Simulation summary

GeO<sub>2</sub> in P2<sub>1</sub>/c was studied in PBEsol, where its density equals 4.084 g/cm³, its mean distance to the nearest neighbour equals 1.746 Å, its lattice constant a equals 9.111 Å, its lattice constant b equals 8.198 Å, its lattice constant c equals 9.115 Å and its β of the conventional cell equals 91.40 °. Measurements on GeO2 (rutile, P42/mnm) find a density of 6.2777 g/cm³ (298 K, X-ray density).
alpha-Sn in Fd-3m was studied in r2SCAN, where its density equals 5.573 g/cm³, its mean distance to the nearest neighbour equals 2.843 Å, its lattice constant a equals 6.565 Å and its mean distance from the Sn site to its 4 nearest neighbours equals 2.843 Å. Measurements on Sn (Fd-3m) find a density of 5769 kg/m³ (α (grey tin), cubic) and a = 6.46 Å (diamond, gray tin).